DFT results

La6CoAu2N (P21/c)
functional: r2SCAN meta-GGA
avg. Bader vol. (La): 26.2 Å³
avg. Bader vol. (Co): 24.3 Å³
avg. Bader vol. (Au): 37.8 Å³
avg. Bader vol. (N): 16.1 Å³

Sr₃CaPa₂N₆ (C2/m)
functional: r2SCAN meta-GGA
avg. Bader vol. (Sr): 17.5 Å³
avg. Bader vol. (Ca): 12.5 Å³
avg. Bader vol. (Pa): 17.2 Å³
avg. Bader vol. (N): 17.0 Å³

Ni₈Ir (I4/mmm)
functional: r2SCAN meta-GGA
avg. Bader vol. (Ni): 10.5 Å³
avg. Bader vol. (Ir): 15.7 Å³

La₃Ni₂Zn₂Si₄ (Immm)
functional: r2SCAN meta-GGA
avg. Bader vol. (La): 22.0 Å³
avg. Bader vol. (Ni): 14.5 Å³
avg. Bader vol. (Zn): 18.8 Å³
avg. Bader vol. (Si): 20.3 Å³

Ba₃Al₂Ge₄ (C2/m)
functional: r2SCAN meta-GGA
avg. Bader vol. (Ba): 28.0 Å³
avg. Bader vol. (Al): 11.7 Å³
avg. Bader vol. (Ge): 34.2 Å³

Na₃LiRu₂O₆ (C2/m)
functional: r2SCAN meta-GGA
avg. Bader vol. (Na): 7.5 Å³
avg. Bader vol. (Li): 3.0 Å³
avg. Bader vol. (Ru): 11.1 Å³
avg. Bader vol. (O): 13.2 Å³

Hf₂Ir₆B (Fm-3m)
functional: r2SCAN meta-GGA
avg. Bader vol. (Hf): 11.3 Å³
avg. Bader vol. (Ir): 17.1 Å³
avg. Bader vol. (B): 5.0 Å³

Sc₄SbN₂S (P-6m2)
functional: r2SCAN meta-GGA
avg. Bader vol. (Sc): 10.2 Å³
avg. Bader vol. (Sb): 30.6 Å³
avg. Bader vol. (N): 15.5 Å³
avg. Bader vol. (S): 22.4 Å³

La₂YGe₂ (P4/mbm)
functional: r2SCAN meta-GGA
avg. Bader vol. (La): 24.5 Å³
avg. Bader vol. (Y): 24.0 Å³
avg. Bader vol. (Ge): 33.7 Å³

Ca₂LaIrO₆ (P2₁/c)
functional: r2SCAN meta-GGA
avg. Bader vol. (Ca): 12.1 Å³
avg. Bader vol. (La): 18.3 Å³
avg. Bader vol. (Ir): 11.4 Å³
avg. Bader vol. (O): 13.9 Å³

Mn₂P₂S₇ (C2)
functional: r2SCAN meta-GGA
avg. Bader vol. (Mn): 14.0 Å³
avg. Bader vol. (P): 10.3 Å³
avg. Bader vol. (S): 28.8 Å³

ScGa (Pm-3m)
functional: r2SCAN meta-GGA
avg. Bader vol. (Sc): 12.3 Å³
avg. Bader vol. (Ga): 25.0 Å³